Simulation summary

formula & symmetry & case & method & remark & result \\
\hline
ordered Hf$_{0.75}$Ti$_{0.25}$O$_{2}$ & I$\bar{4}$2m, no. 121 & neutral vacancy on the oxygen sublattice (V$_{O}$) (4-fold site), 24-atom simulation cell, with respect to the elemental phases & SevenNet-0 (machine-learned potential) & - & E$_{f}$ 5.97 eV \\
ZrPdSn & F$\bar{4}$3m, no. 216 & neutral vacancy on the tin sublattice (V$_{Sn}$), 24-atom simulation cell, with respect to the elemental phases & PBE & - & E$_{f}$ 4.05 eV \\
rock-salt scandium phosphide & - & - & PBE & - & mean density of states in a window of roughly ±0.2 eV centred on E$_{F}$ 0.127 states/eV per atom \\
Cd$_{6}$SSe$_{5}$ & Cm, no. 8 & neutral vacancy on the cadmium sublattice (V$_{Cd}$) (site 5 of 6), 24-atom simulation cell, with respect to the elemental phases & PBE+D3(BJ) & doubtful: it includes the strain energy of another functional's geometry & E$_{f}$ 3.60 eV \\
In$_{3}$PAsSb & Pm, no. 6 & neutral indium-on-arsenic antisite (In$_{As}$) (site 1 of 2), 24-atom simulation cell, with respect to the elemental phases & PBE & doubtful & E$_{f}$ 1.46 eV \\
CuH$_{2}$ & P4$_{2}$/mnm, no. 136 & (100) slab, 12.5 Å thick film & PET-MAD-S 1.6 (machine-learned potential) & - & γ$_{surf}$ 0.30 J/m² \\
Hf$_{4}$CrN$_{5}$ & I4/m, no. 87 & carbon substituting for nitrogen (C$_{N}$) (next to 2 Cr and 4 Hf), 1 in every 15 substituted & PBEsol & - & mean density of states in a window of roughly ±0.4 eV centred on E$_{F}$ 0.379 states/eV per atom; spin polarization around the Fermi energy 11.32 %; net spin magnetisation per cell 5.51 Bohr magnetons; highest spin magnetic moment among all atomic sites 2.177 Bohr magnetons \\
Mg$_{6}$As$_{2}$BiSb & C2, no. 5 & neutral vacancy on the arsenic sublattice (V$_{As}$) (site 1 of 2), calculated in a cell of 30 atoms & r2SCAN & - & net spin magnetisation per cell 0.999 Bohr magnetons; highest spin magnetic moment among all atomic sites 0.071 Bohr magnetons \\